Simulation summary

compound; system; functional; remark; result
a regular Si-Si bond with added H near the interface of Si4O5N2 on Si(001); 1.0 Å into the Si from interface 1; HISS; "one site in one model; the passivant doesn't stay bonded at the defect; the defect moves or rebonds away from this site; the same calculation in HSE06 missed its lab check"; (+1/0) charge transition level above the Si VBM 1.18 eV
Se-substituted GaN (P63mc, N-site dopant fraction 1.39%, dopant density 6.1×10²⁰ cm⁻³); periodic array of neutral dopants, at the undoped r2SCAN lattice, no spin-orbit coupling; r2SCAN; the same calculation in HSE06 missed its lab check; "E_F − E_V 3.282 eV; increase in the optical absorption threshold energy 1.076 eV; optical effective mass of the conduction electrons 0.373 m_e; unscreened plasma energy ħω_p 1.50 eV"
organosilicate glass (SiCOH) with CH3/Si = 1/3 (Si30C10O55H30 model); reaction Si-CH3 + H2O → Si-OH + CH4 of one molecule with one Si-CH3 bond, at one 1.83 Å bond picked for a low transition state, with the attacked Si bonded to 3 O and 1 C, and the leaving C to 3 H and 1 Si at angles of 109°, 111° and 113° to the bond, in the product; r2SCAN+rVV10; the glass is a bond-switching model; distance of the molecule's oxygen atom from the attacked silicon atom 1.61 Å
CHOH(a) → HCO(a) + H(a) on NiAl(110)-Al/Ni; -; optB88-vdW//rev-vdW-DF2; not checked against measurements; ΔE_rxn (species adsorbed separately) -0.51 eV
CH2CHCHC on Rh(211); -; optB88-vdW//rev-vdW-DF2; the same calculation in rev-vdW-DF2 missed its lab check; formation energy (reference species: CH4(g), H2(g)) 2.78 eV
methyl-terminated amorphous SiO2 with residual OH (2.8 Si-CH3 and 1.4 OH per nm²), a model of SiOCH; reaction O-H* + CoCp2 → O-Co(C5H5)* + CpH (CoCp2 = bis(cyclopentadienyl)cobalt), 1.45 nm² cell, gas at 10 Pa; transition-state theory on r2SCAN+rVV10; "this method missed its lab check on sticking probabilities; a spin crossing wasn't calculated; its electronic state is in doubt; one patch of a glass that a learned potential made; the slab may have a lower form"; "log10 of net reaction events per site per second at 150 °C, disregarding competing reactions -6.7; log10 of net reaction events per site per second at 250 °C, disregarding competing reactions -5.5; log10 of net reaction events per site per second at 350 °C, disregarding competing reactions -4.6; log10 of net reaction events per site per second at 450 °C, disregarding competing reactions -4.0"
amorphous In-Zn oxide (In:Zn = 1:3); "Zn atom (neighbours O at 1.96, 1.99 and 2.01 Å; H at 1.78 Å; nearest metal Zn at 2.80 Å; 1.78 Å from the defect) at an O vacancy holding one H (charge +1; as H on metal; the missing O was bonded to 1 In and 3 Zn; nearest metals In at 1.9 Å, Zn at 2.0 Å, Zn at 2.0 Å, Zn at 2.3 Å and Zn at 3.4 Å)"; r2SCAN ΔSCF; "not checked against measurements; a learned potential made the glass; includes a lasting rearrangement of the glass; without the cell's charged background, about 0.2 eV higher per unit of positive charge"; Zn 2p chemical shift in binding energy, referenced to the average of all Zn sites in the defect-free film 0.41 eV
polar orthorhombic (Pca21) Hf0.5Zr0.5O2 with Sr on 6.25% of the cation sites and compensating vacancies on 3.12% of the O sites; (111) film at 0% biaxial strain, one quasi-random Hf15Zr15Sr2O62 cell, single domain, axis 1 the long one and 3 along the polarization as counted from fluorite; r2SCAN+rVV10; not checked against measurements; "e33 piezoelectric coefficient -1.46 C m⁻²; e31 piezoelectric coefficient -1.20 C m⁻²; e32 piezoelectric coefficient -1.84 C m⁻²; e15 piezoelectric coefficient -0.27 C m⁻²; e24 piezoelectric coefficient 0.54 C m⁻²"